## Ge–Si bond oxidation in Ge(SiH3)(OH)2-SiH3 (SiGe cluster model) by aqueous H2SO5, 3 more explicit waters, c(etchant) = 1 mol/L, etchant preassembled, oxidation in multiple steps
ωB97M-V/SMD//B3LYP-D4 results
remark: this method missed its lab check; a lower path may exist; ωB97M-V's barriers for Ge and SiGe are far above those from measured etch rates
Gibbs energy barrier at 25 °C (largest rise from the reactants or any minimum reached first): 94.3 kJ/mol
log10 of the Eyring rate per bond in s⁻¹ (25 °C, 1 mol/L of preassociated etchant): -3.7

## layered hexagonal (held flat) GaN with Y on 41.7% of the cation sites, stress-free, one quasi-random Ga28Y20N48 cell
HSE06 on r2SCAN+rVV10 geometries results
remark: not checked against measurements
highest filled level relative to the wurtzite phase's (aligned at the anions): 0.59 eV
lowest empty level relative to the wurtzite phase's (aligned at the anions): -0.02 eV

## low-cristobalite SiO2 (101) facet terminated by single silanols at 4.9/nm², C atom (in C3H8AlO2; bonded to 3 H and C; one of 2 alike) of the adsorbed product of the step O-AlMe(OiPr)* + H2O → O-Al(OH)(OiPr)* + CH4 (earlier: AlMe2(OiPr) monomer binds at O-H and loses Me as CH4), areal coverage of 0.61 per square nanometer
HSE06 ΔSCF on r2SCAN+rVV10 geometries results
remark: its lab check passed, but had no case like this; the product may have lower forms
core-level C 1s binding energy (from the vacuum level of the adsorbate-free surface, calibrated to one measured line): 290.08 eV

## bare monoclinic ZrO2(-111), C atom (in C4F4; bonded to 2 C, and to Zr of the surface) of reacted hexafluorobutadiene (split into C4F4 (on O and Zr) and 2 × F (on Zr)), coverage 0.75 per nm²
HSE06 ΔSCF on r2SCAN+rVV10 geometries results
remark: its lab check passed, but had no case like this; other products may be lower; less sure, as electrons probably drifted into a level that the hole pulls down
core-level C 1s binding energy (from the vacuum level of the adsorbate-free surface, calibrated to one measured line): 289.41 eV